Computed values

compound  symmetry  system  measured  functional  result
cesium hexafluorotantalate (CsTaF6)  P6_3/mmc  -  -  HSE06  calculated energy gap 8.82 eV
SrZnI4  I4_1/a  -  -  HSEsol  cell volume per atom 36.8 Å3/atom
CrSO4  C2/c  -  -  r2SCAN+U  maximum local magnetic moment 3.14 Bohr magnetons; saturation magnetisation μ_0M_s 0.00 T; energy advantage of parallel spin alignment over the best alternative arrangement -2 meV per magnetic atom
TlHgAuTe2  Pnma  -  -  r2SCAN+rVV10  formation energy from the elements -0.14 eV per atom
LuIr2  P6_3/mmc  -  -  PBE  incompressibility 210 GPa
La2MgSnO6  P21/c  -  -  HSE06  calculated lowest direct bandgap 6.02 eV
NbSiS2Br6  P-1  -  -  r2SCAN+D4  cell volume per atom 31.1 Å3/atom
Sr4SeS3  C2/m  -  -  AFQMC on cohesion (with the RPA's size correction)  atomisation energy per atom calculated with AFQMC 4.74 eV per atom; relative correlation contribution to the cohesive energy 27 %
GeTe  Pnma  -  GeTe (R3m): optical gap = 0.5 eV  HSE06  calculated energy gap 0.54 eV
KCuNb2S4  R3m  -  -  r²SCAN  cell volume per atom 18.2 Å3/atom
Cs2V2HF5  Amm2  -  -  HSE06  formation energy from the elements -2.65 eV per atom
NaGdSiSe4  Pnma  transition: Néel  -  r2SCAN fit to orders  mean-field T_N from exchange constants fitted to magnetic orderings 2 K; Curie–Weiss temperature Θ_CW from exchange parameters fitted to magnetic orderings -3 K
MnAu  P4/mmm  -  -  PBE  net magnetic moment μ 0.00 Bohr magnetons per atom
Cs2NaTaTe4  I-42m  -  -  r2SCAN+rVV10  cell volume per atom 40.7 Å3/atom
NaMn2O4  C2/m  -  -  r2SCAN+U  formation energy from the elements -1.86 eV per atom
ThMn2Si2  I4/mmm  -  -  r²SCAN  density 7.49 g/cm3; decomposition energy (negative if stable) -105 meV atom⁻¹; cohesive energy of the solid 4.98 eV per atom; electronic density of states at the Fermi level N(E_F) 0.36 per eV per atom